r2SCAN+rVV10 gives the etch step (*Si)SiHF2 + HF(g) → *SiH + SiHF3(g) (HF breaking the last Si-Si back bond) on Si(111), with one H on each top Si atom (1.15 nm² cell) (remark: not checked against measurements) an adsorption energy before reaction (negative if bound) of -0.28 eV, a ΔE_rxn (separated reactants → separated products) of -1.44 eV, a final-state energy before desorption, relative to the separated reactants of -1.60 eV and a desorption energy (E_des) of the gas-phase product of 0.16 eV.

rev-vdW-DF2//r2SCAN+rVV10 predicts that the reaction SiH2Cl2(g) → SiHCl2* + H* (dissociative adsorption) at two neighbouring rebonded atoms at a step's foot (bare Ge and bare Ge) on Si(001)-(2×1):H surface with SB steps of the rebonded type, bare only at the reaction site (4.73 nm² slab cell) (remark: not checked against measurements; its electronic state is in doubt) has an adsorption energy before reaction (negative if bound) of -0.42 eV.

r2SCAN+rVV10 gives the etch step (*Ge)3Ge(OH) + HF(g) → (*Ge)2GeF(OH) + *GeH (HF breaking the Ge-Ge back bond) on Ge(111) surface with each topmost Ge atom bonded to one H atom (periodic slab with a lateral area of 1.25 nm²) (remark: not checked against measurements; a structure isn't fully relaxed) a reactant adsorption energy (negative if bound) of -0.57 eV and an energy of reaction (infinitely separated reactants to product) of 0.27 eV.

HSE06-D3(BJ)//r2SCAN+rVV10 with a ωB97M-V cluster correction gives the etch step (*O)3SnF + H2O(g) → (*O)2SnF(OH)···*OH (H2O adding across the Sn-O back bond; Sn in place of the reacting Si atom) on α-cristobalite SiO2(101) with 4.9 single silanols per nm² (1.63 nm² cell) (remark: not checked against measurements) a reactant adsorption energy (negative if bound) of -0.93 eV and an energy of reaction (infinitely separated reactants to product) of -0.61 eV.

rev-vdW-DF2//r2SCAN+rVV10 gives the reaction SiH3CH3(g) → SiH2CH3* + H* (dissociative adsorption; SiH2CH3 goes to the C atom and H to the Si atom) at the two atoms of one dimer (bare Si and bare C) on clean Si(001) 2×1 (2.36 nm² slab cell) (remark: not checked against measurements) an adsorption energy before reaction (negative if bound) of -0.36 eV and an E_rxn (product vs. separated reactants) of -2.14 eV.

r2SCAN+rVV10 gives the ligand transfer F* + Zn(CH3)2 → CH3* + ZnF(CH3), which hands CH3 to a top Hf atom (originally bonded to 5 F and 1 O) on amorphous HfO₂ with 6.7 F/nm² (lateral cell area of 1.19 nm²) (remark: not checked against measurements; one patch of a glass that a learned potential made; the surface is metastable, as it has a lower form) an adsorption energy before reaction (negative if bound) of -1.04 eV, a ΔE_rxn (separated reactants → separated products) of 1.17 eV, a final-state energy before desorption, relative to the separated reactants of 0.00 eV and a desorption energy (E_des) of the gas-phase product of 1.17 eV.

ωB97M-V//r2SCAN+rVV10 predicts that the reaction CH3(g) + H* → CH4(g) (abstraction by a radical) at a surface N adatom on N-adatom 2×2 surface of GaN(0001), covered with H (1.05 nm² slab cell) (remark: not checked against measurements; an electron probably moves on adsorption; the surface has already gained unpaired spins) has an adsorption energy before reaction (negative if bound) of -1.05 eV.

RPBE//r2SCAN+rVV10 gives the reaction SiMe3Cl → SiMe3* + Cl* (dissociative adsorption) on pristine α-Al₂O₃(0001) (1.37 nm² slab cell) (remark: not checked against measurements) an adsorption energy before reaction (negative if bound) of -0.22 eV, an E_rxn (product vs. separated reactants) of -0.22 eV and a reaction energy ΔE, separated reactants → product, at the most favorable site found of -0.58 eV.

ωB97M-V//r2SCAN+rVV10 predicts that the reaction N-Hf(NH2)2(NEtMe)* + NH3 → N-Hf(NH2)3* + HNEtMe (co-reactant's ligand exchange; following N-H* + Hf(NEtMe)4 → N-Hf(NEtMe)3* + HNEtMe and then N-Hf(NEtMe)3* + NH3 → N-Hf(NH2)(NEtMe)2* + HNEtMe and then N-Hf(NH2)(NEtMe)2* + NH3 → N-Hf(NH2)2(NEtMe)* + HNEtMe; the grafted Hf is bonded to one NH and one NH2 of the surface) on β-Si₃N₄ (0001) surface with NH₂ and NH densities of 6.0 and 6.0 nm⁻², respectively (1.50 nm² slab cell) (remark: not checked against measurements) has an adsorption energy before reaction (negative if bound) of -0.56 eV, a ΔE_rxn from the separated reactants to the separated products of 0.32 eV, an overall reaction energy at the best site found, separated reactants to separated products of 0.18 eV, a product-complex energy relative to the separated reactants (products adsorbed, not yet desorbed) of -0.17 eV and an E_des of the gaseous product of 0.49 eV.

rev-vdW-DF2//r2SCAN+rVV10 gives the etch step Cl2(g) → Cl (on 1 Mg) + Cl (on 1 O) (Cl2 breaking its Cl-Cl bond) on (100) face of MgO with no preadsorbed species (periodic slab with a lateral area of 1.41 nm²) (remark: not checked against measurements) a reactant adsorption energy (negative if bound) of -0.71 eV and an energy of reaction (infinitely separated reactants to product) of 0.14 eV.

RPBE//r2SCAN+rVV10 predicts that the reaction O-Sn(NMe2)3* + H2O → O-Sn(NMe2)2(OH)* + HNMe2 (co-reactant's ligand exchange; following O-H* + Sn(NMe2)4 → O-Sn(NMe2)3* + HNMe2; the grafted Sn is bonded to one O and one OH of the surface) on hydroxylated rutile SnO2(110), with 4.7 terminal OH and 4.7 bridging OH per nm² (1.29 nm² cell) (remark: not checked against measurements; sensitive to the slab's thickness) has an adsorption energy before reaction (negative if bound) of -0.27 eV, an overall reaction energy at the best site found, separated reactants to separated products of -0.86 eV and a product-complex energy relative to the separated reactants (products adsorbed, not yet desorbed) of 0.11 eV.